{"compound": "TiNiCu2", "space_group": "P4/nmm", "system": "(001) surface, 10.4 Å film", "method": "PET-OMat-S (machine-learned potential)", "γ_surf [J/m2]": 2.03}
{"compound": "rhombohedral PtTe", "space_group": "R-3m, no. 166", "method": "optB86b-vdW", "N(E) within ~0.4 eV of EF [states/eV per atom]": 0.440}
{"compound": "trigonal GaAl2N2P", "space_group": "P3m1, no. 156", "system": "Pb_Al defect (site 3 of 4), 1 in 16", "method": "DFT-r2SCAN", "substitution energy [eV]": 3.63}
{"compound": "monoclinic Ge2SnF8", "space_group": "C2/m, no. 12", "system": "two-dimensional structure, 2 layers", "method": "optB88-vdW", "hole effective mass (harmonic mean over directions) [m_e]": 2.662}